Calculations on a-Al–Ge–Si–Ga–O (15.6 at.% Al, 15.2 at.% Ge, 3.6 at.% Si, 1.8 at.% Ga and 63.8 at.% O) with DFT (r2SCAN) (remark: a learned potential made the glass) yield a zero-frequency dielectric constant of 7.63.

With r²SCAN with HSE06's shift, we obtain for a-GeAsTe (atomic ratio Ge:As:Te = 35:16:49) (remark: a learned potential made the glass; this method failed a lab check: Tauc gap, between like materials) a theoretical band gap energy by the Tauc method of 0.406 eV.

With r²SCAN with HSE06's shift, we obtain for amorphous Si68H32 at 2.124 g/cm³ (remark: a learned potential made the glass; this method failed a lab check: refractive index) a n (λ = 633 nm) of 3.552.

With DFT (r2SCAN), we obtain for a-Si–P–O (27.6 at.% Si, 4.9 at.% P and 67.5 at.% O) (remark: a learned potential made the glass) a zero-frequency dielectric constant of 4.06.

Calculations on a-Ta–Zr–O (18.2 at.% Ta, 12.1 at.% Zr and 69.7 at.% O) with r²SCAN+rVV10 (remark: a learned potential made the glass) yield a volumetric mass density of 6.821 g/cm3, an elastic modulus (E) of 110 GPa, a ⟨CN_cation⟩ of 6.01, an average bond length of 2.039 Å and a formation energy per atom (E_form) of -3.26 eV/atom.

Calculations on a-Ge–Si–O (30.7 at.% Ge, 2.7 at.% Si and 66.7 at.% O) with DFT (r2SCAN) (remark: a learned potential made the glass) yield a zero-frequency dielectric constant of 5.39.

Calculations on a-Ge–Ti–Nb–Al–O (13.2 at.% Ge, 8.7 at.% Ti, 8.4 at.% Nb, 1.9 at.% Al and 67.7 at.% O) with r²SCAN+rVV10 (remark: a learned potential made the glass) yield a volumetric mass density of 3.919 g/cm3, an elastic modulus (E) of 68.6 GPa, a ⟨CN_cation⟩ of 4.74, an average bond length of 1.846 Å and a formation energy per atom (E_form) of -2.51 eV/atom.

With r²SCAN with HSE06's shift, we obtain for a-GeAsTeSe (atomic ratio Ge:As:Te:Se = 45:8:19:28) (remark: a learned potential made the glass) a n (λ = 1550 nm) of 3.987.

Calculations on a-Ta–Nb–Ti–Zr–O (11.9 at.% Ta, 9 at.% Nb, 6.9 at.% Ti, 2.1 at.% Zr and 70.1 at.% O) with r²SCAN with HSE06's shift (remark: a learned potential made the glass) yield a theoretical band gap energy by the Tauc method of 4.20 eV and a n (λ = 633 nm) of 2.181.

Calculations on a-Zr–Si–O (23.7 at.% Zr, 9.7 at.% Si and 66.7 at.% O) with r²SCAN+rVV10 (remark: a learned potential made the glass) yield a volumetric mass density of 4.480 g/cm3, an elastic modulus (E) of 99.5 GPa, a ⟨CN_cation⟩ of 5.64, an average bond length of 2.028 Å and a formation energy per atom (E_form) of -3.42 eV/atom.

Calculations on a-In–Sn–Zn–Ga–O (23.6 at.% In, 7.2 at.% Sn, 7.2 at.% Zn, 2 at.% Ga and 60 at.% O) with r²SCAN+rVV10 (remark: a learned potential made the glass) yield a volumetric mass density of 6.632 g/cm3, an elastic modulus (E) of 110 GPa, a ⟨CN_cation⟩ of 5.41, an average bond length of 2.109 Å and a formation energy per atom (E_form) of -1.76 eV/atom.

With r²SCAN with HSE06's shift, we obtain for a-GeSbSe (atomic ratio Ge:Sb:Se = 22:29:49) (remark: a learned potential made the glass) a n (λ = 1550 nm) of 3.693.

Calculations on a-Zr–Hf–La–O (21.6 at.% Zr, 6.9 at.% Hf, 5.8 at.% La and 65.7 at.% O) with r²SCAN+rVV10 (remark: a learned potential made the glass) yield a volumetric mass density of 6.396 g/cm3, an elastic modulus (E) of 129 GPa, a ⟨CN_cation⟩ of 6.58, an average bond length of 2.200 Å and a formation energy per atom (E_form) of -3.71 eV/atom.

With r²SCAN+rVV10, we obtain for a-SbSe (atomic ratio Sb:Se = 43:57) (remark: a learned potential made the glass) a volumetric mass density of 5.302 g/cm3, an elastic modulus (E) of 20.6 GPa, an average coordination number of 2.60 and a formation energy per atom (E_form) of -0.176 eV/atom.

Calculations on a-Si–Sr–La–O–N (30.4 at.% Si, 8.1 at.% Sr, 4.3 at.% La, 21.2 at.% O and 36.1 at.% N) with DFT (r2SCAN) (remark: a learned potential made the glass) yield a zero-frequency dielectric constant of 11.5.

With DFT (r2SCAN), we obtain for a-Si–Al–Ba–O–N (26.1 at.% Si, 9.3 at.% Al, 6.7 at.% Ba, 27.8 at.% O and 30.1 at.% N) (remark: a learned potential made the glass) a zero-frequency dielectric constant of 8.89.

With r²SCAN+rVV10, we obtain for a-GeAsSe (atomic ratio Ge:As:Se = 34:26:40) (remark: a learned potential made the glass) a volumetric mass density of 4.670 g/cm3, an elastic modulus (E) of 26.8 GPa, an average coordination number of 2.95, an average bond length of 2.450 Å and a formation energy per atom (E_form) of -0.0742 eV/atom.

With DFT (r2SCAN), we obtain for a-Zr–La–Nb–Y–O (12.4 at.% Zr, 8.9 at.% La, 7.9 at.% Nb, 5.2 at.% Y and 65.6 at.% O) (remark: a learned potential made the glass) a zero-frequency dielectric constant of 23.7.

Calculations on a-Zn–In–O (24.2 at.% Zn, 20.6 at.% In and 55.2 at.% O) with DFT (r2SCAN) (remark: a learned potential made the glass) yield a zero-frequency dielectric constant of 14.1.

Calculations on amorphous Ge23Si7Se70 with r²SCAN+D3 (remark: a learned potential made the glass) yield a formation energy per atom (ΔEf) of -0.207 eV/atom.

Calculations on amorphous As23Ge18Se52Te7 with DFT (r2SCAN) (remark: a learned potential made the glass) yield a zero-frequency dielectric constant of 11.1.

With r²SCAN with HSE06's shift, we obtain for a-Ga–In–Zn–O (16.3 at.% Ga, 16.3 at.% In, 9.2 at.% Zn and 58.2 at.% O) (remark: a learned potential made the glass) a n (λ = 633 nm) of 2.020.

With r²SCAN with HSE06's shift, we obtain for a-Si–Al–O–N (35.8 at.% Si, 4.9 at.% Al, 20.2 at.% O and 39.2 at.% N) (remark: a learned potential made the glass) a theoretical band gap energy by the Tauc method of 4.97 eV and a n (λ = 633 nm) of 1.891.

With r²SCAN with HSE06's shift, we obtain for a-Al–La–Y–Hf–O (20.8 at.% Al, 7.5 at.% La, 7.1 at.% Y, 3.9 at.% Hf and 60.8 at.% O) (remark: a learned potential made the glass) a theoretical band gap energy by the Tauc method of 5.81 eV and a n (λ = 633 nm) of 1.861.

With r²SCAN with HSE06's shift, we obtain for a-SiAsSe (atomic ratio Si:As:Se = 19:15:66) (remark: a learned potential made the glass; this method failed a lab check: Tauc gap, between like materials) a theoretical band gap energy by the Tauc method of 1.92 eV.

With r²SCAN+rVV10, we obtain for amorphous Zr46La28Al26 oxide (remark: a learned potential made the glass) a volumetric mass density of 5.272 g/cm3, an elastic modulus (E) of 117 GPa, a ⟨CN_cation⟩ of 6.14, an average bond length of 2.201 Å and a formation energy per atom (E_form) of -3.59 eV/atom.

With r²SCAN+rVV10, we obtain for amorphous La57Zr29Hf14 oxide (remark: a learned potential made the glass) a volumetric mass density of 6.453 g/cm3, an elastic modulus (E) of 101 GPa, a ⟨CN_cation⟩ of 6.59, an average bond length of 2.344 Å and a formation energy per atom (E_form) of -3.73 eV/atom.

With r²SCAN+rVV10, we obtain for a-Hf–Sr–O (29.1 at.% Hf, 6.4 at.% Sr and 64.5 at.% O) (remark: a learned potential made the glass) a volumetric mass density of 8.466 g/cm3, an elastic modulus (E) of 125 GPa, a ⟨CN_cation⟩ of 6.40, an average bond length of 2.196 Å and a formation energy per atom (E_form) of -3.69 eV/atom.

Calculations on amorphous Sn80Ga10In10 oxide with r²SCAN+rVV10 (remark: a learned potential made the glass) yield a volumetric mass density of 6.473 g/cm3, an elastic modulus (E) of 129 GPa, a ⟨CN_cation⟩ of 5.76, an average bond length of 2.060 Å and a formation energy per atom (E_form) of -1.77 eV/atom.

Calculations on a-SiN0.075 (ρ = 2.264 g/cm³) with DFT (r2SCAN) (remark: a learned potential made the glass) yield a zero-frequency dielectric constant of 15.4.

With r²SCAN+rVV10, we obtain for a-GeSbSe (atomic ratio Ge:Sb:Se = 9:10:81) (remark: a learned potential made the glass) a volumetric mass density of 4.455 g/cm3, an elastic modulus (E) of 13.8 GPa, an average coordination number of 2.32, an average bond length of 2.444 Å and a formation energy per atom (E_form) of -0.0500 eV/atom.

With r²SCAN+rVV10, we obtain for a-In–Sn–Ge–W–O (13 at.% In, 11.9 at.% Sn, 5.1 at.% Ge, 4.1 at.% W and 65.9 at.% O) (remark: a learned potential made the glass) a volumetric mass density of 6.469 g/cm3, an elastic modulus (E) of 101 GPa, a ⟨CN_cation⟩ of 5.55, an average bond length of 2.044 Å and a formation energy per atom (E_form) of -1.84 eV/atom.